Calculated properties

Cs2K2OCl2 (space group I4/mmm) | r²SCAN+rVV10 | atomic volume 32.0 Å³/atom
ZnGa2GeN4 (space group Pmn2_1), (110)-oriented surface | r²SCAN+rVV10 | semi-local DFT ionization potential (IP) 6.05 eV | semilocal electron affinity χ = E_vac − E_C 3.60 eV